Computed values

When an O atom (bonded to 1 H at 0.97 Å and 2 Hf at 2.23 to 2.25 Å; bonded to the added H; at the interface) at interstitial H (charge +1; 0.4 Å into the amorphous HfO2 from the interface) in a stack of all-amorphous HfO₂-on-InGaZnO₄ stack is calculated with r2SCAN ΔSCF on HSE06 geometries (remark: atoms' shifts narrowly missed their lab check; one small model of the interface; includes a wider rearrangement of the stack), the O 1s chemical shift relative to the same atom in the absence of the defect is 1.56 eV.